InGa3Al2P6 (indium gallium aluminum phosphide) [No. 8] / PBEsol+D3 / directionally averaged hole effective mass (harmonic mean) 0.256 m_0
Sc5AlN6 (scandium aluminum nitride) [No. 47] / r²SCAN / directionally averaged hole effective mass (harmonic mean) 0.370 m_0
BaFeAsO6 [No. 149] / PBEsol+U (remark: not the ground state) / directionally averaged hole effective mass (harmonic mean) 2.629 m_0 / largest on-site spin moment 2.846 μ_B
ordered Ba0.5Sr0.5CdOS [No. 156] / GGA-PBEsol / directionally averaged hole effective mass (harmonic mean) 0.542 m_0 / modulus of rigidity (Hill average) 23.11 GPa / polycrystalline Young's modulus (Hill) 61.44 GPa / elastic stiffness coefficient c11 98.81 GPa / elastic stiffness coefficient c12 50.81 GPa
CuMgZnAlS4 [No. 82] / optB88-vdW / directionally averaged hole effective mass (harmonic mean) 0.955 m_0
Y2ScIn3Se6 (yttrium scandium indium selenide) [No. 12] / GGA-PBEsol (remark: doubtful: it relaxed to a cell whose proportions differ from the given one's by over 8%) / directionally averaged hole effective mass (harmonic mean) 0.183 m_0 / modulus of rigidity (Hill average) 26.10 GPa / polycrystalline Young's modulus (Hill) 65.39 GPa / max. Γ phonon freq. (computed cell) 228.0 cm^-1 / enthalpy of mixing ΔH_mix from the R-3m end members ScInSe2 and YInSe2 4.860 meV per atom / VRH Poisson's ratio 0.253
BaZnSi2N4 [No. 82] / WC / directionally averaged hole effective mass (harmonic mean) 1.325 m_0
BaInAs (barium indium arsenide) [No. 156] / GGA-PBEsol / directionally averaged hole effective mass (harmonic mean) 0.226 m_0 / modulus of rigidity (Hill average) 19.07 GPa / polycrystalline Young's modulus (Hill) 48.65 GPa / elastic stiffness coefficient c11 67.60 GPa / elastic stiffness coefficient c12 20.66 GPa
RbAg2H2F [I4/mmm] / rSCAN / directionally averaged hole effective mass (harmonic mean) 0.245 m_0
GaAl5P5As [No. 8] / mBJ / directionally averaged hole effective mass (harmonic mean) 0.417 m_0
P2Se3 [No. 164] / optB88-vdW / directionally averaged hole effective mass (harmonic mean) 0.376 m_0
BeHg2Se3 (beryllium mercury selenide) [No. 36] / HISS / directionally averaged hole effective mass (harmonic mean) 0.281 m_0
SnZrBr6 (tin zirconium bromide) [No. 148] / WC / directionally averaged hole effective mass (harmonic mean) 1.254 m_0
ordered Rb0.5Na0.5CaP [No. 99] / optB88-vdW / directionally averaged hole effective mass (harmonic mean) 0.758 m_0
CaInAlCl2F4 [No. 5] / LDA / directionally averaged hole effective mass (harmonic mean) 0.888 m_0 / enthalpy of mixing ΔH_mix from the P312 end members CaInAlF6 and CaInAlCl6 -27.26 meV per atom
Sc4In2YN7 (scandium indium yttrium nitride) [No. 160] / r²SCAN / directionally averaged hole effective mass (harmonic mean) 0.420 m_0
ordered Ca0.25Sr0.75S [No. 123] / r²SCAN / directionally averaged hole effective mass (harmonic mean) 0.557 m_0 / modulus of rigidity (Hill average) 36.54 GPa / polycrystalline Young's modulus (Hill) 89.48 GPa / elastic stiffness coefficient c11 99.89 GPa / elastic stiffness coefficient c12 42.26 GPa
Li2SiSe3 [No. 9] / AM05 (remark: doubtful) / directionally averaged hole effective mass (harmonic mean) 0.699 m_0
AlIn2Ga2As5 [Cm] / HSE / directionally averaged hole effective mass (harmonic mean) 0.144 m_0 / enthalpy of mixing ΔH_mix from the Imm2 end members Al3Ga2As5 and In3Ga2As5 3.188 meV per atom
SbVO4 [No. 141] / r²SCAN / directionally averaged hole effective mass (harmonic mean) 0.466 m_0
AuGaSe2 (gold gallium selenide) [No. 122] / HSE (remark: doubtful: the gap is so narrow that the bands may be inverted) / directionally averaged hole effective mass (harmonic mean) 0.086 m_0
SrMg2S3 (strontium magnesium sulfide) [No. 164] / mBJ / directionally averaged hole effective mass (harmonic mean) 0.638 m_0
Mg6ZnSe3Te4 [No. 160] / r2SCAN-L / directionally averaged hole effective mass (harmonic mean) 0.528 m_0
SnPtO4 (tin platinum oxide) [No. 10] / GGA-PBEsol / directionally averaged hole effective mass (harmonic mean) 1.877 m_0 / modulus of rigidity (Hill average) 90.46 GPa / polycrystalline Young's modulus (Hill) 234.9 GPa / VRH Poisson's ratio 0.298 / longitudinal wave velocity of the polycrystalline aggregate 5.872 km/s
ordered Mg0.25Cd0.25Hg0.5Se [No. 8] / r²SCAN / directionally averaged hole effective mass (harmonic mean) 0.130 m_0
MgInAlO4 (magnesium indium aluminum oxide) [No. 74] / r2SCAN+D3(BJ) / directionally averaged hole effective mass (harmonic mean) 1.431 m_0
Be2Si2N3Sb [No. 5] / GGA-PBEsol / directionally averaged hole effective mass (harmonic mean) 0.658 m_0 / modulus of rigidity (Hill average) 54.68 GPa / polycrystalline Young's modulus (Hill) 136.8 GPa / VRH Poisson's ratio 0.251 / longitudinal wave velocity of the polycrystalline aggregate 6.743 km/s
GaAlBP3 [P3m1] / GGA-PBEsol / directionally averaged hole effective mass (harmonic mean) 0.274 m_0 / modulus of rigidity (Hill average) 60.14 GPa / polycrystalline Young's modulus (Hill) 150.1 GPa / elastic stiffness coefficient c11 174.1 GPa / elastic stiffness coefficient c12 52.18 GPa
KTlPdCl3Br [Pm] / r2SCAN+SOC / directionally averaged hole effective mass (harmonic mean) 1.705 m_0 / enthalpy of mixing ΔH_mix from the Amm2 end members Tl2PdCl3Br and K2PdCl3Br 0.924 meV per atom
HgMgZnS3 (mercury magnesium zinc sulfide) [No. 8] / LDA / directionally averaged hole effective mass (harmonic mean) 0.308 m_0
TiSiC2 [No. 115] / HLE17 / directionally averaged hole effective mass (harmonic mean) 1.396 m_0
MgK2ZnH5F [No. 107] / GGA-PBEsol / directionally averaged hole effective mass (harmonic mean) 0.474 m_0 / modulus of rigidity (Hill average) 25.18 GPa / polycrystalline Young's modulus (Hill) 62.31 GPa / max. Γ phonon freq. (computed cell) 1390 cm^-1 / VRH Poisson's ratio 0.237 / longitudinal wave velocity of the polycrystalline aggregate 5.277 km/s